Simulation summary

BaHg3Pb3 in R3m was studied in r2SCAN, where its volume equals 31 Å³/atom.